* A15 Mo3Pt [Pm-3n]: r²SCAN interband imaginary permittivity ε″ at 0.5 eV 176, interband imaginary permittivity ε″ at 0.75 eV 87, interband imaginary permittivity ε″ at 1 eV 59, interband imaginary permittivity ε″ at 1.25 eV 50, interband imaginary permittivity ε″ at 1.5 eV 44, interband imaginary permittivity ε″ at 2 eV 44
* YMg3Ag2 [P63/mmc]: r²SCAN E_f -0.20 eV/atom
* AgRhSe4 [P2/m]: r²SCAN C11 74.8 GPa, C12 38.7 GPa, C13 14.0 GPa, C22 133 GPa, C23 32.6 GPa, C33 78.8 GPa
* Sr2AgAu4Sb3 [P-4m2]: r²SCAN+rVV10 silver 4d occupation number per atom 9.9, barycentre of the filled part of the Ag 4d band referenced to the Fermi energy -4.79 eV, gold 5d occupation number per atom 9.7, barycentre of the filled part of the Au 5d band referenced to the Fermi energy -5.09 eV, antimony 5s occupation number per atom 1.8, barycentre of the filled part of the Sb 5s band referenced to the Fermi energy -9.98 eV
* Cs2Cu3CoF10 [P-1]: r²SCAN+U Co magnetic moment -2.60 μ_B
* NdSmBr5 [P21/m]: r²SCAN+rVV10 (remark: 4f levels left out) energy above the hull (EAH) 0.0 meV per atom, theoretical density 5.46 g/cm^3, M_tot (excl. 4f) 0.00 μB per formula unit
* MgGeF6 (magnesium hexafluorogermanate) [Fm-3m]: r²SCAN shifted to the HSE06 gap direct absorption onset at α = 10 μm⁻¹ 9.46 eV, α_direct at λ = 589 nm 0.00 per μm, ideal solar cell efficiency for a 0.5 μm thick absorber with direct absorption only 0.0 %
* CsCrP2S7 [C2]: HSE06 calculated energy band gap 3.10 eV
* Ba2PdPtCu6 [R-3m]: r²SCAN interband imaginary permittivity ε″ at 0.5 eV 31, interband imaginary permittivity ε″ at 0.75 eV 29, interband imaginary permittivity ε″ at 1 eV 34, interband imaginary permittivity ε″ at 1.25 eV 35, interband imaginary permittivity ε″ at 1.5 eV 26, interband imaginary permittivity ε″ at 2 eV 18
* MgPt6Al5 [C2/m]: r²SCAN Pt 5d partial density of states at the Fermi level per eV per Pt atom 0.21, Al 3p partial density of states at the Fermi level per eV per Al atom 0.24
* NaVN2 [I-42d]: r²SCAN with spin–orbit coupling spin splitting of the valence band 0.00 meV, conduction-band spin splitting Δc 0.00 meV
* Ag5ZnF8 [I-4]: r²SCAN with spin–orbit coupling total spin magnetisation (μ₀M_spin) 0.06 T
* La2Fe2Co15 [R-3m]: r²SCAN lanthanum 5d occupation number per atom 2.6, barycentre of the filled part of the La 5d band referenced to the Fermi energy -2.81 eV, lanthanum 4f occupation number per atom 0.2, barycentre of the filled part of the La 4f band referenced to the Fermi energy -1.96 eV, iron 3d occupation number per atom 6.7, barycentre of the filled part of the Fe 3d band referenced to the Fermi energy -3.08 eV
* NiRh2Zn8 [Immm]: r²SCAN dNN(Ni–Zn) 2.50 angstrom, Zn–Zn nearest-neighbor distance 2.51 angstrom, dNN(Rh–Zn) 2.55 angstrom
* Ni8SnAs2 [P-1]: r²SCAN dNN(Ni–As) 2.27 angstrom, dNN(Ni–Sn) 2.50 angstrom
* AcI3 (actinium(III) iodide) [P63/m]: HSE06 calculated lowest direct bandgap 3.73 eV, calculated fundamental gap including spin–orbit effects 3.31 eV, calculated direct band gap with SOC 3.31 eV
* Tl2Ni(SeO4)2·6H2O [P21/c]: r²SCAN+U incompressibility 28 GPa
* C16H16BrNO3 [P-1]: r²SCAN+rVV10 mean Bader atomic volume of carbon 10.0 Å³, mean Bader atomic volume of hydrogen 6.3 Å³, mean Bader atomic volume of oxygen 13.4 Å³, mean Bader atomic volume of nitrogen 15.1 Å³, mean Bader atomic volume of bromine 36.6 Å³
* U2RhSi3 [P6/mmm]: r²SCAN largest sphere-integrated spin magnetic moment 2.33 μ_B
* CaAu11Sn [C2/m]: r²SCAN mean Bader charge on calcium atoms 1.54 e, mean Bader charge on gold atoms -0.22 e, mean Bader charge on tin atoms 0.88 e
* C6H6LaNO8S [P-1]: r²SCAN+rVV10 shifted to the HSE06 gap refractive index in the long-wavelength limit 1.77, electronic contribution to the dielectric constant 3.15, n(589 nm) 1.83, optical birefringence (λ → ∞) 0.336, birefringence (λ = 589 nm) 0.407, Abbe number 19
* C11H13BrN2O2 [P21]: r²SCAN+rVV10 electric field gradient Vzz at Br 8.53 ×10²¹ V/m², ηQ(Br) 0.87, magnitude of the Br quadrupole coupling constant 63.6 MHz, highest pure quadrupole resonance frequency of bromine 35.6 MHz
* InGaSn5 [P4/mmm]: r²SCAN interband imaginary permittivity ε″ at 3 eV 8.6, interband imaginary permittivity ε″ at 5 eV 1.7
* Ir6GaAl5 [Cmmm]: r²SCAN ε1 at 633 nm 2.0, imaginary part of the dielectric constant at a wavelength of 633 nm 15